Computed values

1. Ag3LaGa2O6 [C2/m], +1% uniaxial strain along [100]: DFT-r2SCAN elastic strain energy 0.642 meV/atom, applied uniaxial stress (σ > 0 for tension) 1.471 GPa
2. In2Al6AsPSb6 [Cm], -4.5% biaxial strain in the (001) plane, other dimensions held: DFT-HSE06 (remark: doubtful: two programs disagree under PBEsol) elastic strain energy 55.61 meV/atom
3. Ni7Mg [Fm-3m], +1% biaxial strain in the (001) plane, other dimensions held: EAM (force field) elastic strain energy 2.100 meV/atom, mean biaxial stress (tension positive) 2.580 GPa
4. Si2CN4 [Aea2], uniaxial [010] strain of +1%: r2SCAN+rVV10 elastic strain energy 1.616 meV/atom, applied uniaxial stress (σ > 0 for tension) 4.046 GPa
5. Mg5Zr3 [I4/mmm], -1.5% biaxial strain in the (001) plane: EAM (force field) elastic strain energy 4.083 meV/atom, mean biaxial stress (tension positive) -2.121 GPa
6. orthorhombic perovskite strontium zirconate [Pnma], +2% (100) biaxial strain: DFT-PBEsol elastic strain energy 9.604 meV/atom, mean biaxial stress (tension positive) 5.457 GPa
7. magnesium zinc mercury telluride MgZn3Hg2Te6 [C2], ε_biax = +1.6% in the (001) plane, all other strains zero: PET-OMAD-S (machine-learned potential) elastic strain energy 4.375 meV/atom, mean biaxial stress (tension positive) 1.371 GPa
8. Ba2SnGeO6 [P4/mmm], -1.2% biaxial strain in the (001) plane: MACE-MPA-0 (machine-learned potential) elastic strain energy 3.332 meV/atom, mean biaxial stress (tension positive) -3.345 GPa
9. uranium cobalt germanide UCo2Ge2 [I4/mmm], +1.6% (001) biaxial strain: DFT-HSE06 (remark: doubtful) elastic strain energy 3.757 meV/atom, mean biaxial stress (tension positive) 2.530 GPa
10. intermetallic Pt3Cu4 [R3m], +3% (10-10) biaxial strain: PET-OMAD-S (machine-learned potential) elastic strain energy 22.41 meV/atom, mean biaxial stress (tension positive) 8.651 GPa
11. B2 AlIr [Pm-3m], under uniaxial strain of +1.5% in the [001] direction, other dimensions fixed: DFT-r2SCAN elastic strain energy 3.724 meV/atom, applied uniaxial stress (σ > 0 for tension) 5.191 GPa
12. intermetallic Sc4RhCu2In [R-3m], strained +3% in shear between [0001] and [1-100]: PET-OMat-S (machine-learned potential) elastic strain energy 1.827 meV/atom, shear stress σ_s 1.041 GPa
13. TiCo2Al2 [R3m], -2% uniaxial strain along [0001]: EAM (force field) (remark: doubtful: it relaxed to a cell whose proportions differ from the given one's by over 8%) elastic strain energy 2.804 meV/atom, applied uniaxial stress (σ > 0 for tension) -3.073 GPa
14. copper niobium oxide CuNb13O33 [C2/m], +1.5% (100) biaxial strain: DFT-r2SCAN elastic strain energy 5.633 meV/atom, mean biaxial stress (tension positive) 4.159 GPa
15. stannite ZnAg2SiSe4, -1.5% (001) biaxial strain: DFT-PBEsol elastic strain energy 2.069 meV/atom, mean biaxial stress (tension positive) -0.884 GPa
16. indium gallium selenide InGa2Se4 [P-42m], ε_biax = +2.4% in the (100) plane, all other strains zero: BEEF-vdW (remark: doubtful) elastic strain energy 5.371 meV/atom
17. ReSTe [F-43m], +3% (111) biaxial strain: DFT-PBEsol elastic strain energy 17.42 meV/atom, mean biaxial stress (tension positive) 4.250 GPa
18. mercury zinc selenide Hg3ZnSe4 [Amm2], +0.5% (100) biaxial strain: SOGGA elastic strain energy 0.315 meV/atom, mean biaxial stress (tension positive) 0.411 GPa
19. In2B2Al3As7 [R3m], ε_biax = -3% in the (0001) plane, all other strains zero: DFT-PBEsol elastic strain energy 21.54 meV/atom, mean biaxial stress (tension positive) -5.598 GPa
20. intermetallic Ta2Ni5Pd5 [Pmmm], under uniaxial strain of -3% in the [010] direction, other dimensions fixed: PET-OMat-S (machine-learned potential) elastic strain energy 11.00 meV/atom, applied uniaxial stress (σ > 0 for tension) -8.785 GPa
21. NbMoTi2O8 [C222], -4.5% biaxial strain in the (001) plane: DFT-PBEsol (remark: doubtful) elastic strain energy 22.25 meV/atom, mean biaxial stress (tension positive) -6.265 GPa
22. moganite (silica) [C2/c], ε_biax = +1.6% in the (010) plane, all other strains zero: DFT-PBEsol elastic strain energy 0.872 meV/atom, mean biaxial stress (tension positive) 1.108 GPa
23. Bi2PbTe2Se2 [P2/m], uniaxial [100] strain of -1.5%: rev-vdW-DF2 elastic strain energy 1.042 meV/atom, applied uniaxial stress (σ > 0 for tension) -0.682 GPa
24. La4SiGeBr4 [P2/m], strained +3.6% in shear between [100] and [010]: PET-MAD-S 1.6+D3(BJ) (machine-learned potential) elastic strain energy 3.104 meV/atom, shear stress σ_s 0.843 GPa
25. intermetallic CaCu4In [F-43m], +1% (110) biaxial strain: PET-OMat-S (machine-learned potential) elastic strain energy 1.418 meV/atom, mean biaxial stress (tension positive) 1.400 GPa
26. Ga2InAlCu2Ag2Se4Te4 [C2], +2% (100) biaxial strain: CHGNet 0.3.0 (machine-learned potential) elastic strain energy 1.668 meV/atom, mean biaxial stress (tension positive) 0.475 GPa
27. Mg3Nb6O11 [P-3m1], -1.5% biaxial strain in the (0001) plane: DFT-r2SCAN elastic strain energy 6.852 meV/atom, mean biaxial stress (tension positive) -5.973 GPa
28. D019 Fe3Ge [P63/mmc], -1.2% biaxial strain in the (0001) plane: DFT-PBEsol (remark: doubtful) elastic strain energy 4.815 meV/atom
29. LiF2H [R-3m], +1.5% (11-20) biaxial strain: DFT (LDA) elastic strain energy 1.429 meV/atom, mean biaxial stress (tension positive) 2.512 GPa
30. calcium copper zinc selenide CaCuZn2Se4 [I-42m], under uniaxial strain of +2.4% in the [110] direction, other dimensions fixed: DFT-r2SCAN elastic strain energy 2.934 meV/atom, applied uniaxial stress (σ > 0 for tension) 1.518 GPa
31. BiN2F5 [Immm], ε_biax = +3% in the (100) plane, all other strains zero: PET-OMat-S+D3(BJ) (machine-learned potential) elastic strain energy 1.524 meV/atom, mean biaxial stress (tension positive) 0.402 GPa
32. In2Al6As6BiSb [Cm], strained +3% in shear between [100] and [010]: DFT-r2SCAN elastic strain energy 2.113 meV/atom, shear stress σ_s 0.863 GPa